{"formula": "amorphous SiO2 with 4.1 OH/nm²", "case": "reaction O-H* + MoO2Br2 → O-MoO2Br* + HBr, 1.45 nm² cell, gas at 10 Pa", "xc": "transition-state theory on r2SCAN+rVV10", "remark": "this method missed its lab check on sticking probabilities; one patch of a glass that a learned potential made; the slab has a lower form", "log10 of the net rate per site in s⁻¹, ignoring competing reactions (150 °C)": -0.3, "log10 of the net rate per site in s⁻¹, ignoring competing reactions (250 °C)": -0.5, "log10 of the net rate per site in s⁻¹, ignoring competing reactions (350 °C)": -0.6, "log10 of the net rate per site in s⁻¹, ignoring competing reactions (450 °C)": -0.7}